BCsHgO3 [P2_13, #198] | an optimally tuned hybrid (PBE-based, with a spin-orbit correction) | calculated optimally tuned hybrid-functional separation between the lowest direct gap and the fundamental gap: 0.16 eV
BaAg2Sb2 [C2/m] | r²SCAN+rVV10 | net magnetic moment μ: 0.0 μB/atom
Cs2SnO3 (cesium stannate) [Cmcm, #63] | r²SCAN+rVV10 | volume: 21 A^3/atom
Cs3CuSe4Ti [P2/c, #13] | DFT (r2SCAN) | formation energy per atom: -1.3 eV atom⁻¹